r2SCAN+rVV10 gives polar orthorhombic (Pca21) Hf0.5Zr0.5O2 with Lu on 12.5% of the cation sites and Nb on 12.5% of the cation sites (stress-free, one quasi-random Hf12Zr12Lu4Nb4O64 cell) an effective number of nearest neighbors of Lu of 6.7, an average bond length of Lu of 2.224 Å, an effective number of nearest neighbors of Hf of 6.7, an average bond length of Hf of 2.132 Å, an effective number of nearest neighbors of Zr of 6.7 and an average bond length of Zr of 2.143 Å.

DFT-HSE06 predicts that a Ga dangling bond (backed by three N) with added O near the interface of SiO2 on the polar faces of GaN (at a depth of 0.6 Å in GaN, measured from interface 1 between its Ga face (0001) and SiO₂) (remark: one site in one model; a metastable level; a lower structure may be missing; the passivant also bonds to other atoms; a nearby site is lower; a lower state of another sort isn't counted; this method missed its lab check) has an E(+1/0) − EV, with EV of GaN of 0.97 eV.

rev-vdW-DF2 gives the reaction Rh(acac)2* + O* → Rh(acac)* + CH3C(O)2CHC(CH3)O* on Rh(211) (acac: acetylacetonate) (remark: DFT didn't follow the whole path; further bonds break past the saddle) a Rh–O distance in the transition state, breaking bond of 3.45 Å, a dTS(C-O), forming bond of 1.94 Å, an imaginary frequency of the transition state (magnitude, rigid slab) of 449 cm^-1, a net atomic Bader charges summed over the adsorbate in the transition state of -1.17 e and a ΔZPE‡ (forward) of -0.03 eV.

ωB97M-V//ωB97X-D3(BJ) predicts that gaseous Fe(C4H6) (name: (butadiene)iron) (remark: not checked against measurements; spin-contaminated) has a vertical ionization energy of 6.73 eV and a vertical electron affinity of 0.50 eV.

transition-state theory on HSE06-D3(BJ)//r2SCAN+rVV10 gives N,N-dimethylaniline adsorbed on methylated amorphous SiO₂ with 2.8 × 10¹⁴ Si-CH₃/cm² and 1.4 × 10¹⁴ OH/cm² (SiOCH model) (at a gas pressure of 10 Pa, in a 1.45 nm² simulation cell) (remark: not checked against measurements; one patch of a glass that a learned potential made; the slab may have a lower form) a log10 θeq of the intact molecule at 250 °C, neglecting reactions of -5.5.

r2SCAN+rVV10 gives HfO₂ with the monoclinic P21/c structure and dual cation substitution by Ca (3.12%) and Nb (6.25%) (no applied stress, one SQS realization with cell contents Hf₂₉Nb₂CaO₆₄) an effective number of nearest neighbors of O of 3.4 and an average bond length of O of 2.122 Å.

r2SCAN+rVV10 predicts that Pca2₁ ZrO₂ with 25% Sn on the cation sites (zero stress, one Zr₂₄Sn₈O₆₄ SQS supercell, coherent switching path through the t-phase) has a mean anion–cation relative displacement of 0.425 Å and an anion effective charge Z_eff averaged over its displacement of -1.90 e.

HSE06-D3(BJ) on r2SCAN+rVV10 geometries gives 5L MoS₂ (AbA/CaC/AbA/CaC/AbA stacking) (bottom-up stacking notation, uppercase anions) (remark: not checked against measurements) an electrostatic potential jump from the vacuum below to the vacuum above of 0.0 mV and a vertical electric polarisation P_2D (upwards taken as positive) of 0.000 pC/m.